C8H18N2Te4 (C2/m), at 0.5 GPa; rVV10; lowest zone-center optical phonon frequency (negative if imaginary) -45.77 cm⁻¹